Calculated properties

- C6H16Cl2N12O (Cmc2_1): r2SCAN+rVV10 shifted to the HSE06 gap refractive index at 589 nm (along a) 1.86, refractive index at 589 nm (along b) 1.84, refractive index at 589 nm (along c) 1.58
- RbLuMnTe3 (Cmcm): r2SCAN+rVV10 shifted to the HSE06 gap refractive index at 589 nm (along a) 2.94, refractive index at 589 nm (along b) 2.58, refractive index at 589 nm (along c) 3.00
- YSc3S6 (P21/m): r2SCAN shifted to the HSE06 gap refractive index at 589 nm (at 5° from a) 2.95, refractive index at 589 nm (along b) 3.02, refractive index at 589 nm (nearly perpendicular to the ab plane) 3.03
- GeNb2Te4 (P2_1/c): r2SCAN+rVV10 shifted to the HSE06 gap refractive index at 589 nm (nearly perpendicular to the ab plane) 3.96, refractive index at 589 nm (along b) 4.22, refractive index at 589 nm (at 5° from a) 5.03
- TlNO3-II (P3_1): r2SCAN shifted to the HSE06 gap refractive index at 589 nm (across c) 1.93, refractive index at 589 nm (along c) 1.95; vs measured: TlNO3 (orthorhombic, Pnma): refractive index = 1.817 (at 589 nm)
- C6H13Cl2Fe2NO11 (Cc): r2SCAN+U+rVV10 shifted to the HSE06 gap refractive index at 589 nm (along a) 1.65, refractive index at 589 nm (along b) 1.70, refractive index at 589 nm (perpendicular to the ab plane) 1.70
- PdZn2O4 (Imma): r2SCAN shifted to the HSE06 gap refractive index at 589 nm (along a) 2.53, refractive index at 589 nm (along b) 2.66, refractive index at 589 nm (along c) 2.62
- MnSO4 (C2/c): r2SCAN+U shifted to the HSE06 gap refractive index at 589 nm (along b) 1.61, refractive index at 589 nm (at 46° from a) 1.63, refractive index at 589 nm (at 39° from c) 1.68
- Mg2WMoN4 (P-6m2): r2SCAN shifted to the HSE06 gap refractive index at 589 nm (across c) 3.83, refractive index at 589 nm (along c) 2.76
- ZrCu2S3 (C2/m): r2SCAN shifted to the HSE06 gap refractive index at 589 nm (at 31° from a) 3.28, refractive index at 589 nm (along b) 3.42, refractive index at 589 nm (at 37° from c) 3.66
- K3AcB2O6 (P-3m1): r2SCAN shifted to the HSE06 gap refractive index at 589 nm (across c) 1.65, refractive index at 589 nm (along c) 1.62
- BaFe2P2O7F2 (Pmmn): r2SCAN+U shifted to the HSE06 gap refractive index at 589 nm (along a) 1.68, refractive index at 589 nm (along b) 1.65, refractive index at 589 nm (along c) 1.66